With DFT (LDA), we obtain for MnFeTe₂ (P3̄m1) (remark: doubtful: it includes the strain energy of another functional's geometry) a formation energy of 0.0 eV/atom.

Calculations on Ge substituting for Sb in SbVS4 (P-6m2) (1 in 4) with PBE+D3(BJ) yield a density of states within about 0.4 eV of the Fermi level of 0.538 states/eV per atom, a spin polarisation near the Fermi level of -13.11 % and a largest spin moment on one atom of 0.532 μB.

Calculations on the (1 1 0) zinc-blende CdSe surface (10.8 Å thin film) with HSE06@PBE yield an electron affinity of 4.2 eV. In the lab, CdSe (P63mc) shows an electron affinity of 4.95 eV (approximate value).

Calculations on the (100) surface of TiSnO4 (I-4m2) (7.8 Å film) with DFT-PBE yield an ionization energy of 7.1 eV.

Calculations on a (101̄0) surface slab of CdTe (≈12 Å thick, Te → Se substitution at the outermost Te sites) with HSE06@PBE yield a theoretical smallest direct gap of 1.865 eV.

With DFT-PBE, we obtain for the (112̄0) Cu₂TeSe surface (P6̄m2) (10.1 Å thin film) a surface energy of 0.2 J/m2.

With rev-vdW-DF2, we obtain for a 2D slab of W₂SSe₃ (C2/m) (N = 2 layers) a hole mass (harmonic mean over directions) of 1.157 m_e.

Calculations on the (0 0 1) Ta₂VC₃ surface (Immm) (4.7 Å thin film) with DFT-PBE yield a surface energy of 3.6 J/m2.

Calculations on the (112̄0) In₃P₂As surface (P3m1) (6.2 Å thin film) with DFT (LDA) yield a surface energy of 0.8 J/m2.

Calculations on a sheet of AlOCl (Pmmn) (3 layers) with HSE06@PBE yield an electron affinity of 1.6 eV.

With DFT-PBE, we obtain for the point defect Ti_Zr (6-fold site) in ZrWN₂ (P6̄) (11.1% Ti doping) a lattice constant a of 5.272 Å, a lattice constant c of 5.849 Å, a mean distance from the doped site to its 6 nearest neighbours of 2.187 Å and a change in volume per atom of -1.180 %.

Calculations on the neutral point defect V_Te (site 2 of 2) in Cd₂SeTe (R3m) (32-atom simulation cell, with respect to the elemental phases) with DFT-PBEsol (remark: doubtful: it includes the strain energy of another functional's geometry) yield a formation energy of 2.7 eV.

Calculations on Na₈HfO₆ (R3̄) with SevenNet-0 (machine-learned potential) yield a shear modulus (Hill average) of 27.26 GPa, a Young's modulus (Hill average) of 71.23 GPa, an elastic constant C11 of 105.6 GPa, an elastic constant C12 of 58.01 GPa, an elastic constant C13 of 40.33 GPa and an elastic constant C33 of 76.87 GPa.

Calculations on ThOSe (P4/nmm) with DFT-PBEsol (remark: doubtful) yield a mean electronic relative permittivity of 8.656 and a long-wavelength refractive index (mean over directions) of 2.942.

With PET-OMat-S (machine-learned potential), we obtain for the (112̄0) NaBa₃N surface (P6₃/mmc) (16.7 Å thin film) a surface energy of 0.1 J/m2.

With PBEsol+U, we obtain for CdNi₂O₄ (Fd3̄m) a net magnetic moment of 0.3 μB/atom.